DFT results

Calculations on an interstitial platinum atom in rhombohedral lithium metaniobate (R3c) with DD-RSH-CAM (remark: the guest may have taken a host atom's site) yield a minimum Pt–O interatomic distance in charge state +6 of 1.94 Å, a minimum Pt–O interatomic distance in charge state +5 of 1.94 Å, a minimum Pt–O interatomic distance in charge state +4 of 1.97 Å, a minimum Pt–O interatomic distance in charge state +3 of 2.00 Å and a minimum Pt–O interatomic distance in charge state +2 of 2.02 Å.
Calculations on Pt on Zn's site in Zn2SnO4 (P4122) (on the 4a site with 6 O neighbours at a mean 2.13 Å) with DD-RSH-CAM (remark: this charge state isn't settled) yield a minimum Pt–O interatomic distance in charge state +2 of 1.99 Å, an off-center displacement of Pt (charge state +2) of 0.12 Å, a minimum Pt–O interatomic distance in charge state +1 of 2.02 Å, an off-center displacement of Pt (charge state +1) of 0.11 Å, a minimum Pt–O interatomic distance in charge state 0 of 2.03 Å and an off-center displacement of Pt (charge state 0) of 0.12 Å.
Calculations on an interstitial platinum atom in cuprite (dicopper oxide) with DD-RSH-CAM (remark: the guest may have taken a host atom's site; this charge state isn't settled) yield a minimum Pt–O interatomic distance in charge state +1 of 2.00 Å and a minimum Pt–O interatomic distance in charge state 0 of 2.01 Å.
With r2SCAN, we obtain for Pt on Sr's site in Aurivillius-phase SrBi2Ta2O9 (Cmc21) a minimum Pt–O interatomic distance in charge state -2 of 2.00 Å and an off-center displacement of Pt (charge state -2) of 1.86 Å.
Calculations on interstitial Pt in ferroelectric LiTaO3 (R3c) with HSE06 (remark: the guest may have taken a host atom's site) yield a minimum Pt–O interatomic distance in charge state +6 of 1.90 Å, a minimum Pt–O interatomic distance in charge state +5 of 1.92 Å, a minimum Pt–O interatomic distance in charge state +4 of 1.99 Å and a minimum Pt–O interatomic distance in charge state +2 of 2.03 Å.